Computed values

At the ωB97M-V//r2SCAN+rVV10 level, MoO2Cl2 adsorbed on a full inhibitor layer of (dimethylamino)trimethylsilane (bound by SiMe3(NMe2) + H* → SiC3H9* + C2H7N; 0.7 per nm²) on methylated amorphous SiO2 with 2.8 Si-CH3/nm² and 1.4 OH/nm² (model of SiOCH) (1.45 nm² cell) (remark: not checked against measurements; one patch of a glass that a learned potential made; the slab may have a lower form) shows a molecular adsorption energy (negative if bound) of -0.49 eV.